* AuAg4Sn, (010) film, about 9 Å thick (on the ordered crystal's own axes), with Ga for the outermost Sn: PBEsol average nearest-neighbor distance 2.746 Å, thickness t measured between outermost atomic centres 7.459 Å, nearest-neighbour separation between a substitutional atom and the host film 2.651 Å
* orthorhombic Zr3B4 [Immm], (100) facet, film thickness 8.0 Å: r2SCAN E_vac − E_F 3.40 eV
* trigonal In8P7N [P3m1]: HSE06 calculated bandgap 0.50 eV
* rhombohedral CsAcS2 [R3m], (11-20) facet, film thickness 4.4 Å: r2SCAN electron affinity χ 1.56 eV
* tetragonal TiCrAl6 [P4/mmm], neutral Al vacancy (V_Al) (next to 8 Al and 4 Ti), calculated in a cell of 32 atoms: r2SCAN average DOS within approximately ±0.4 eV of the Fermi level 0.439 states/eV per atom, spin polarisation of the electronic states near the Fermi level -20.23 %, total magnetic moment per cell 10.29 μB, maximum site-projected spin moment 2.824 μB
* hexagonal Zr5CoSb3 [P63/mcm], substitutional Cu impurity at the Co site (Cu_Co), 1 of 4 replaced: HSE06 average DOS within approximately ±0.4 eV of the Fermi level 0.489 states/eV per atom
* ZrS [I41md], Hf substituting for Zr, 1 in 18: r2SCAN a-axis lattice constant 3.442 Å, lattice parameter c 12.05 Å, average distance from the impurity site to the 6 nearest atoms 2.620 Å, per-atom volume change ΔV/V_0 -0.240 %
* tetragonal Ti5Zn4Al [P4/mmm]: PBEsol average DOS within approximately ±0.4 eV of the Fermi level 0.966 states/eV per atom, maximum site-projected spin moment 0.000 μB
* Ba2TaAs3 [Cmcm], (100) surface, 6.4 Å film: HSE06 (remark: doubtful: it includes the strain energy of another functional's geometry) surface formation energy 0.58 J/m^2
* orthorhombic Ag2GeTe3 [Cmc21], (010) facet, film thickness 7.6 Å: r2SCAN+D3(BJ)-ATM electron affinity χ 4.33 eV
* monoclinic AgNCO [P21/m]: r2SCAN m_e* 1.62 m₀
* cubic LiAl5O8 [P4332], neutral O vacancy (V_O) (next to 3 Al and 1 Li), supercell size: 56 atoms, reference: pure elements: PBEsol ΔE_f 6.68 eV
* Sr2Cu4AsSb3 [P-4m2], neutral Cu vacancy (site 2 of 3), 30-atom cell, from the pure elements: vdW-DF-cx (remark: doubtful: it includes the strain energy of another functional's geometry) ΔE_f 0.30 eV
* monoclinic Sn3GeSi6 [Cm], substitutional Ga impurity at the Sn site (Ga_Sn) (site 1 of 3), 1 of 9 replaced: r2SCAN+rVV10 (remark: doubtful: it includes the strain energy of another functional's geometry) substitution energy E_sub -0.07 eV
* trigonal Ti3Ta2NbRu6 [P-3m1], substitutional W impurity at the Ta site (W_Ta), 1 of 8 replaced: HISS average DOS within approximately ±0.4 eV of the Fermi level 0.513 states/eV per atom
* cubic Mg2Si, (311) facet, film thickness 17.2 Å: PBEsol calculated bandgap 0.00 eV; vs experimental value: bulk Mg2Si (antifluorite, Fm-3m): band gap 0.78 eV (indirect, extrapolated to 0 K, electrical measurements)
* trigonal Ba3MnSb2O6 [P-3m1]: PBEsol average volume per atom 16.7 Å³/atom
* Mn2Rh3Ge [P-3m1]: PBEsol a-axis lattice constant 4.234 Å, lattice parameter c 5.199 Å, calculated density 10.11 g/cm3, average nearest-neighbor distance 2.585 Å, separation of the closest pair of atoms 2.584 Å
* cubic AgCu4In [F-43m], neutral Cu on the Ag site (Cu_Ag), supercell size: 24 atoms, reference: pure elements: MACE-MPA-0 (machine-learned potential) ΔE_f 0.29 eV
* orthorhombic Ni2B [Pnma], neutral O interstitial (O_i), calculated in a cell of 24 atoms: r2SCAN largest host-atom relaxation distance 0.421 Å
* monoclinic PdSnTe4 [P21/c]: PET-MAD-S 1.6 (machine-learned potential) E_f -0.18 eV/atom
* monoclinic ZrTiSe4 [C2/m], freestanding sheet, 2 ML: rVV10 average DOS within approximately ±0.2 eV of the Fermi level 0.185 states/eV per atom
* CdGeP2 chalcopyrite, substitutional Re impurity at the Cd site (Re_Cd), 1 of 10 replaced: r2SCAN+D3(BJ) substitution energy E_sub 1.82 eV
* rhombohedral Cd4PdPtCu6 [R-3m]: BEEF-vdW average DOS within approximately ±0.4 eV of the Fermi level 0.292 states/eV per atom
* hexagonal Hf2NiAsP [P63/mmc], substitutional Ag impurity at the Ni site (Ag_Ni), 1 of 6 replaced: PBEsol average DOS within approximately ±0.4 eV of the Fermi level 0.286 states/eV per atom
* double perovskite Sr2LuBiO6: HSE12s+SOC calculated bandgap 4.06 eV
* monoclinic Na2AcBiSe4 [P2/m], substitutional Hf impurity at the Ac site (Hf_Ac), 1 of 4 replaced: r2SCAN a-axis lattice constant 7.402 Å, cell parameter along the b axis 4.378 Å, lattice parameter c 7.363 Å, average distance from the impurity site to the 6 nearest atoms 2.727 Å, per-atom volume change ΔV/V_0 -2.405 %
* orthorhombic RuCo3Cu2 [Amm2], neutral Cu vacancy (V_Cu) (next to 6 Co and 6 Cu), calculated in a cell of 36 atoms: PBEsol average DOS within approximately ±0.4 eV of the Fermi level 1.093 states/eV per atom, spin polarisation of the electronic states near the Fermi level -23.66 %, total magnetic moment per cell 24.57 μB, maximum site-projected spin moment 1.561 μB
* orthorhombic MgPb4S4Se [Imm2]: LDA E_f -0.81 eV/atom
* monoclinic Si6CGe5 [C2], substitutional Sn impurity at the Si site (Sn_Si) (site 2 of 3), 1 of 24 replaced: vdW-DF2 calculated maximum gap around the Fermi energy 0.478 eV, calculated energy separation between the highest filled and lowest empty states 0.478 eV
* tetragonal AgCu2 [I4/mmm], (110) facet, film thickness 7.7 Å: vdW-DF-C09 E_vac − E_F 4.52 eV
* KAgRuCl6 [P312], neutral He interstitial, 27-atom cell: PBEsol calculated maximum gap around the Fermi energy 1.468 eV, calculated energy separation between the highest filled and lowest empty states 0.063 eV